First-principles data

aqueous-phase reaction of OH⁻ with Si(SiH₃)₂(OH)-SiH₃ (Si cluster model) that breaks the Si-Si bond, 4 additional explicit water molecules, 1 M etchant, associative mechanism / PBE0-D3(BJ)/SMD//B3LYP-D4 (remark: this method missed its lab check) / Gibbs free energy change from the separated reactants to the product complex at 25 °C: -81.8 kJ/mol
OH-terminated amorphous InGaZnO₄ (6.9 OH nm⁻²), reaction O-H* + GaMe3 → O-GaMe2* + CH4 (first ligand exchange), slab area 1.16 nm² per cell / HSE06-D3(BJ)//r2SCAN+rVV10 (remark: one patch of a glass that a learned potential made) / computed thin-slab band gap including surface states before the reaction: 3.01 eV / highest occupied orbital energy E_HOMO of the unreacted slab (vacuum level at zero): -6.69 eV / slab LUMO energy relative to vacuum before the reaction step: -3.68 eV / computed E_gap (thin slab, incl. surface states, TS): 2.96 eV / computed band gap of the thin slab after the reaction step (surface states included, any gas-phase product removed): 2.97 eV / post-reaction HOMO level of the slab relative to E_vac (any gaseous by-product removed): -6.83 eV
[Au(C₂H₅NO₂)(OH)(H₂O)₂]²⁺ = [Au(C₂H₄NO₂)(OH)(H₂O)]⁺ + H₂O + H⁺ (aqueous), ligand, in any protonation state: glycinate / ωB97M-V/SMD//B3LYP-D4 with no outer waters and a literature proton hydration energy (remark: this method missed its lab check; the method's mean absolute error on like measurements is 4.1 log units) / acid dissociation exponent at 25 °C: -12.1 / standard-state reaction Gibbs free energy (25 °C): -68.9 kJ/mol
4H-SiC (P63mc), Cl on C's site next to vanadium (V, which isn't a vacancy) on Si's site, 4H polytype, charge +3, spin 1/2, on the quasi-cubic site of C and the quasi-cubic site of Si, about Cs symmetry, nucleus: Cl with 3 Si at 2.30 to 2.31 Å and 1 V at 2.47 Å, part of the defect, 2.47 Å from the atom with the most spin / PBEsol on HSE06 geometries / ³⁵Cl quadrupole coupling constant: 2.50 MHz / integrated spin magnetization in the atom's Voronoi volume: 0.011 electrons
diffusion of the pair of substitutional Mg and a vacancy on Al sites along the Σ5 (310)[001] symmetric tilt grain boundary in CsCl-type IrAl / RPBE (remark: not checked against measurements) / defect formation energy at the boundary minus that of the same defect in bulk IrAl: -0.06 eV
non-crystalline In-Zn oxide of metal composition In:Zn = 1:5, Zn atom (bonded to 4 O; 2.74 Å from the defect) at interstitial H (charge +1; as a hydroxyl; nearest metals Zn at 2.2 Å, Zn at 2.4 Å, Zn at 2.4 Å, Zn at 2.7 Å and In at 2.7 Å) / r2SCAN meta-GGA (remark: such values missed their lab check; a learned potential made the glass; includes a lasting rearrangement of the glass) / ⁶⁷Zn NQCC (C_Q): 10.5 MHz / asymmetry parameter of the nuclear quadrupole interaction: 0.74
Cl-terminated Si₀.₅Ge₀.₅(100)-(2×1) (one Cl per dimer atom), Ru atom (bonded to 4 O) of intact adsorbed RuO4, at a coverage of 0.82/nm² / r2SCAN+rVV10 (remark: one random arrangement of the alloy; at best metastable, as a reacted form is lower; a bond of the surface opens) / shortest Ru–O bond length: 1.67 Å / longest Ru–O bond length: 1.91 Å / Δz above the uppermost heavy atom of the adsorbate-free surface: 1.5 Å
α-quartz GeO2 (P3121), N on O's site next to Y on Ge's site, charge 0, spin 1, about C1 symmetry, nucleus: Ge with 3 O at 1.74 Å and 1 N at 1.87 Å, 1.87 Å from the atom with the most spin / r2SCAN on HSE06 geometries (remark: the isotropic part lacks core polarization) / isotropic hyperfine coupling A_iso of the ⁷³Ge nucleus: 23.1 MHz / anisotropic ⁷³Ge hyperfine coupling constant b (A∥ = a + 2b): 0.71 MHz